tetragonal Ag$_2$MgSc$_2$ [P4/mbm, tetragonal] by r²SCAN → ε$_2$^inter(3 eV) 5.9, ε$_2$^inter(5 eV) 6.2
MnVS4 [C2/m] by r2SCAN+rVV10 → ε$_2$^inter(3 eV) 8.5, ε$_2$^inter(5 eV) 7.9
tetragonal Al$_2$IrNiCo$_2$Mn$_2$ [P$\bar{4}$m2, tetragonal] by r²SCAN → ε$_2$^inter(3 eV) 18, ε$_2$^inter(5 eV) 7.9
IrBi2 [Pnnm] by r2SCAN+rVV10 → ε$_2$^inter(3 eV) 26, ε$_2$^inter(5 eV) 9.2
tetragonal Sn$_3$Ni$_{12}$Ta [P4/mmm, tetragonal] by r²SCAN → ε$_2$^inter(3 eV) 14, ε$_2$^inter(5 eV) 9.0
tetragonal AuIr$_3$Ca$_2$Ge$_4$ [P$\bar{4}$m2, tetragonal] by r²SCAN → ε$_2$^inter(3 eV) 7.2, ε$_2$^inter(5 eV) 6.4
Sc6PtSe2 [P-62m] by r²SCAN → ε$_2$^inter(3 eV) 12, ε$_2$^inter(5 eV) 7.1
MgTiCo2 [P4/mmm] by r²SCAN → ε$_2$^inter(0.5 eV) 13, ε$_2$^inter(0.75 eV) 14, ε$_2$^inter(1 eV) 20, ε$_2$^inter(1.25 eV) 26, ε$_2$^inter(1.5 eV) 30, ε$_2$^inter(2 eV) 24
tetragonal Ag$_2$CuSc$_3$ [P4/mmm, tetragonal] by r²SCAN → ε$_2$^inter(3 eV) 8.0, ε$_2$^inter(5 eV) 7.0
orthorhombic Ag$_6$Mg$_5$Ge [Immm, orthorhombic] by r²SCAN → ε$_2$^inter(3 eV) 8.8, ε$_2$^inter(5 eV) 2.3
Ce4FeBi2 [I4/mmm] by r2SCAN+rVV10 → ε$_2$^inter(3 eV) 16, ε$_2$^inter(5 eV) 11
orthorhombic Zn$_9$Ni$_2$Zr$_3$ [Immm, orthorhombic] by r²SCAN → ε$_2$^inter(3 eV) 10, ε$_2$^inter(5 eV) 12
MnNi2Cu [I-4m2] by r²SCAN → ε$_2$^inter(0.5 eV) 55, ε$_2$^inter(0.75 eV) 40, ε$_2$^inter(1 eV) 44, ε$_2$^inter(1.25 eV) 53, ε$_2$^inter(1.5 eV) 42, ε$_2$^inter(2 eV) 26
tetragonal NiYAs$_2$ [P4/nmm, tetragonal] by r²SCAN → ε$_2$^inter(0.5 eV) 123, ε$_2$^inter(0.75 eV) 62, ε$_2$^inter(1 eV) 34, ε$_2$^inter(1.25 eV) 19, ε$_2$^inter(1.5 eV) 11, ε$_2$^inter(2 eV) 11
orthorhombic RhRu$_5$Sc$_6$ [Immm, orthorhombic] by r²SCAN → ε$_2$^inter(3 eV) 12, ε$_2$^inter(5 eV) 13
RhAu5Zn6 [Immm] by r²SCAN → ε$_2$^inter(3 eV) 9.4, ε$_2$^inter(5 eV) 5.5